DFT results

## breakdown of Mo(C6H6)(CO) already adsorbed on molybdenum (110) into Mo(C6H6)* and CO*
harmonic transition-state theory on rev-vdW-DF2 results
remark: this method missed its lab check on barriers; an earlier saddle may be higher
log10 of the reverse rate constant in s⁻¹ at 300 °C, per site at unit coverages: 12.1

## gas-phase reaction ZnH2 + NH3 → ZnH(NH2) + H2
ωB97M(2)//PBE0-D3(BJ) results
remark: not checked against measurements; the barrier from the reactants' complex may be much higher
one-step barrier height in enthalpy at 298 K with respect to the free reactants: 102.8 kJ mol⁻¹

## h-BN-like GaN with 33.3% La substitution on the cation sublattice, layers constrained to be planar, film constrained in plane to the (0001) net of the wurtzite phase, equibiaxial strain +3%, alloy modeled by one Ga32La16N48 SQS
r2SCAN+rVV10 results
remark: not checked against measurements
unit-cell edge length a: 3.534 Å
cell parameter c: 5.483 Å

## gas-phase dissociative ionization e⁻ + Ni(CO)(CNMe) → Ni(CO)⁺ + CNMe + 2 e⁻, CNMe: methyl isocyanide
ωB97M-V//ωB97X-D3(BJ) results
remark: not checked against measurements; unsure, as CCSD(T) disagrees
minimum energy thermochemically required for the reaction at 0 K: 9.01 eV

## gaseous MoOF4 in the saturated vapor over solid MoOF4, 1D chain structure, P21/c, 8 f.u. per primitive cell
rev-vdW-DF2 results
remark: this method missed its lab check on differences between like compounds; melting and decomposition are ignored; this functional's sublimation energies depend on the pseudopotentials
molar fraction at a saturation vapour pressure of 1 Torr: 0.99

## a 2-atom Bi cluster on monolayer h-BN, lowest form found, unreacted with the surface
GGA-PBEsol results
remark: the same calculation in r2SCAN+rVV10 missed its lab check
cluster binding energy per atom vs. separated adatoms on the surface (positive = bound): 1.54 eV
E_detach (one atom to an isolated adatom): 3.08 eV
cohesive energy per atom of the adsorbed cluster, including its bonding to the surface, vs. free atoms (positive = bound): 1.59 eV

## MoSi2(110) surface step CHNH2(a) → CHNH(a) + H(a) (tetragonal phase, Mo/Si-terminated)
r2SCAN+rVV10//rev-vdW-DF2 results
remark: the same calculation in rev-vdW-DF2 missed its lab check
activation energy from the adsorbed reactant: 1.02 eV

## gaseous MoFCl4⁻, triplet, anion of: tetrachlorofluoromolybdenum
ωB97X-D3(BJ) results
Hirshfeld charge of the molybdenum atom: 0.57 e
Hirshfeld charge of the fluorine atom: -0.27 e
min. signed Hirshfeld charge on one Cl atom: -0.40 e
maximum Hirshfeld atomic charge q_max(Cl): -0.25 e
Mo Hirshfeld spin population: 1.63
F Hirshfeld spin population: 0.05

## non-crystalline In-Ga oxide of metal composition In:Ga = 3:1, O atom (of those within 4 Å) whose 1s level changes most at an O vacancy (charge +2)
r2SCAN with a full core hole results
remark: such values missed their lab check; a learned potential made the glass; some sites include a lasting rearrangement of the glass
O K-edge XAS centroid (528–548 eV, 1 eV broadening, calibrated to the measured ZnO peak), averaged over the 4 sites bonded to 3 In and 1 Ga: 538.37 eV
centre of gravity of the oxygen K-edge absorption spectrum over 528–548 eV, with 1 eV broadening and calibration to the measured peak of ZnO, averaged across the 4 sites with 4 In as bonded neighbours: 538.15 eV
O K-edge onset shift relative to the same atom without the defect, averaged over 16 sites: -0.08 eV
minimum signed shift among 16 sites of the O K-edge NEXAFS onset from that of the same atom in the defect-free cell: -0.65 eV
O K-edge absorption onset shift relative to the same atom without the defect, maximum over 16 sites: 0.26 eV
1σ spread in the O K-edge onset shift across 16 sites: 0.24 eV

## gas-phase reaction AlMe3 + NH3 → AlMe2(NH2) + CH4
transition-state theory on r2SCAN-D4//PBE0-D3(BJ) results
remark: not checked against measurements; the barrier from the reactants' complex may be much higher
log10(k′/s⁻¹), with k′ the pseudo-first-order rate constant at 100 Pa co-reactant and 200 °C: 2.4
log10(k′/s⁻¹), with k′ the pseudo-first-order rate constant at 100 Pa co-reactant and 300 °C: 2.5
log10(k′/s⁻¹), with k′ the pseudo-first-order rate constant at 100 Pa co-reactant and 400 °C: 2.6

## low-density amorphous InGaZnO4 (4.75 g/cm³), O atom (bonded to 2 In and 1 Ga at 1.82 to 2.15 Å), quenched, defect-free, sample ID 2
r2SCAN with semicore states results
remark: such values missed their lab check; a learned potential made the glass
¹⁷O NMR quadrupolar coupling parameter C_Q: 4.86 MHz

## one Mn atom on suspended single-layer 1H-WS2 with a pair of neighbouring V_S in the upper face
HSE06+rVV10 on r2SCAN+rVV10 geometries results
remark: not checked against measurements; assumes that the spin changes freely
penetration barrier from above, relative to the landing site: 4.92 eV
energy barrier for penetration through the sheet from below, measured from the landing site: 3.26 eV

## stepped Ru(10-15) with one Ru atom at a depth of 2.3 Å replaced by Ga
RPBE on rescaled rev-vdW-DF2 geometries results
remark: the same calculation in rev-vdW-DF2 missed its lab check on pure metals
ΔE_sub (Ga from GaH3(g) − 3/2 H2(g), Ru to Ru(s)): -1.47 eV
energy change on moving the impurity to this site from an equivalent site 3.9 Å below the surface: -0.21 eV

## wet-chemical oxidation of the germanium–tin bond in Ge(OH)3–SnH3 (GeSn cluster model) by aqueous peracetic acid, extra explicit H2O: 3, etchant: 1 mol/L, reaction type: multistep oxidation
ωB97M-V/C-PCM//B3LYP-D4 results
remark: this method missed its lab check; B3LYP-D4 and ωB97M-V disagree, so the saddle may be misplaced
free energy of activation ΔG_act (25 °C, max. rise from reactants or any prior minimum): 89.4 kJ mol⁻¹
log10 k (Eyring, per bond, k in s⁻¹, 25 °C, 1 M etchant): -2.9

## cubic Mo3Si (space group No. 223), F interstitial (F_i), HF and H2 partial pressures of 1 bar each, compound formation neglected
r²SCAN results
remark: not checked against measurements
log10 of the fluorine solubility (atoms per host atom) at 100 °C: -68.4
log10 of the fluorine solubility (atoms per host atom) at 400 °C: -39.7
log10 of the fluorine solubility (atoms per host atom) at 800 °C: -26.4

## α-cristobalite SiO2(101) with 4.9 single silanols per nm², reaction O-Mo(NtBu)2(NMe2)* + H2O + H2O → O-Mo(NtBu)2(OH)* + HNMe2 + H2O (co-reactant's ligand exchange; following O-H* + Mo(NtBu)2(NMe2)2 → O-Mo(NtBu)2(NMe2)* + HNMe2; the grafted Mo is bonded to one O of the surface), 1.63 nm² cell
rev-vdW-DF2//r2SCAN+rVV10 results
remark: not checked against measurements
joint adsorption energy of the two molecules in the pre-reaction state, bound if negative: -0.62 eV
ΔE_rxn from the separated reactants to the separated products: 0.25 eV
reaction energy ΔE, separated reactants → separated products, at the most favorable site found: 0.01 eV
energy of the adsorbed products relative to the separated reactants, before desorption: -1.27 eV
total desorption energy of the two gaseous products: 1.53 eV